At the DFT-HSE06 level, InGaS₂ (Pnma) shows a computed minimum vertical gap between the valence and conduction bands of 2.42 eV.

According to HSE06, on the structure from r2SCAN, GdAuO₃ (Pnma) has an electronic contribution to the relative permittivity at the HSE06 level of 5.14.

According to Boltzmann equation in the hybrid HSE06, bismuth tetratitanate (C2/c) (temperature: 300) has an average κ_L at 300 K (HSE06, BTE) of 2.75 W/(m·K), a lattice thermal conductivity along the least conductive direction at 300 K (BTE, HSE06) of 2.25 W/(m·K), an anisotropy factor κ_lat(max)/κ_lat(min) at T = 300 K from the BTE with the HSE06 hybrid functional of 1.45, a mean phonon Γ/ω (HSE06, 300 K) of 3.8 % and a fraction of the lattice thermal conductivity due to wave-like tunneling at 300 K with the HSE06 hybrid functional of 33 %.

At the DFT-r2SCAN level, In₅Te₄Br (I4/mmm) shows a formation energy from the elements of -0.4 eV/atom.

At the DFT-r2SCAN level, Zr3BeB5 (P-6m2) (spin-orbit: if heavy) shows a phonon-limited resistivity at 300 K along the most conductive direction (r2SCAN, with any spin-orbit correction) of 8.61 μΩ cm, a ratio of worst-direction to best-direction resistivity in r2SCAN, after any SOC correction of 1.36, a r2SCAN Ziman electron-phonon resistivity at 77 K, SOC-corrected where applicable of 0.49 μΩ cm, a temperature coefficient of the phonon-limited resistivity at 300 K of 0.506 % per K, an electron transport relaxation time τ_tr at 300 K (Drude model, r2SCAN, incl. any SOC correction) of 20.1 fs and an unscreened free-carrier plasma energy (r2SCAN meta-GGA, any SOC correction included) of 5.08 eV.

According to DFT-r2SCAN, Na4Li2GeSbS2 (I4/mmm) has a smallest eigenvalue of the plasma frequency tensor of 0.19 eV, a ratio of the second-largest to the largest principal plasma energy of 1, a solar absorption efficiency of a flat surface of 46 %, a visible light transmission (VLT) at 10 nm film thickness of 79 %, a localised surface plasmon Q factor (−ε_1/ε_2) for 633 nm light of 1.24 and a R at 633 nm of 58 %.

At the DFT-r2SCAN level, Cu3GaS4 (P-43m) shows a shear modulus μ of 28 GPa and a modulus of elasticity in tension of 76 GPa.

At the DFT-r2SCAN level, Li₂ScTiB₆ (P3m1) shows a mass density of 2.78 g/cm^3, a ΔE vs. competing phases of 23 meV atom⁻¹, an E_coh of 5.58 eV/atom and a Fermi-level density of states of 0.20 per eV per atom.

At the r2SCAN0 level, CsYHf₂O₆ (P2/m) shows a volume of 18 Å³ per atom.

According to DFT-r2SCAN, Fe₅Al₃ (Im3̄m) has a magnetization M of 1.5 Bohr magnetons per atom.

According to DFT-r2SCAN, Y₆IrO₁₂ (R3̄) has a shear modulus μ of 72 GPa and a modulus of elasticity in tension of 186 GPa.

At the r2SCAN+D4 level, the (BF₃)(SeOF₂)(CF₄)₂(201) surface (P1) shows an E_surf of 0.1 J/m^2.